When CsScF4 (space group Pmmn) is calculated with r2SCAN, the elastic shear modulus is 19 GPa and the E is 48 GPa.
We ran r²SCAN+rVV10 on the SrAg2GeS4 (100) surface (space group Ama2) and found that its surface energy per unit area is 0.62 J/m^2.
When CeThO4 (space group P-3m1) is calculated with r2SCAN, the magnetization M is 0.00 μB per atom.
When V2(BF4)F6 (space group P1) is calculated with r²SCAN+U+rVV10, the interlayer sliding barrier is 1.36 meV/Å² and the sliding energy barrier (higher value if there are two interlayer gaps) is 1.36 meV/Å².